Compound & Symmetry & Method & Result \\
\hline
Ba3Ag4Ga4 & #71 & r2SCAN meta-GGA & nearest neighbours (Ag–Ga) 2.66 Å; nearest neighbours (Ba–Ag) 3.52 Å; nearest neighbours (Ba–Ga) 3.53 Å \\
TlHg3Se2 & #12 & r2SCAN+rVV10 & nearest neighbours (Hg–Hg) 2.64 Å; nearest neighbours (Hg–Se) 2.70 Å; nearest neighbours (Tl–Se) 3.22 Å \\
C20H22N2O10 & P-1 & r2SCAN+rVV10 & nearest neighbours (H–O) 0.98 Å; nearest neighbours (H–N) 1.06 Å; nearest neighbours (C–H) 1.08 Å; nearest neighbours (C–O) 1.22 Å; nearest neighbours (C–C) 1.35 Å \\
Y2AgSi2 & P4/mbm & r2SCAN meta-GGA & nearest neighbours (Si–Si) 2.38 Å; nearest neighbours (Ag–Si) 2.79 Å; nearest neighbours (Y–Si) 2.93 Å \\